Computed values

HSE06+D3 run on dry ice (carbon dioxide), under 1 GPa (remark: doubtful) finished: harmonic average of the effective mass of holes over crystal directions = 4.232 m0
WC run on MnCuO2 [P-1], +1% [100] uniaxial strain finished: net magnetization = 0.00 Bohr magnetons per atom
PBEsol run on Bi2In8AsP3 [Pm] finished: DOS near EF (about ±0.4 eV) = 0.372 states/eV per atom
PBEsol run on ZnMn5 [Cmmm] finished: longitudinal wave velocity of the polycrystalline aggregate = 6.243 km s⁻¹, transverse sound velocity vt of the polycrystalline aggregate = 3.217 km s⁻¹, Debye temperature (elastic) = 481.5 K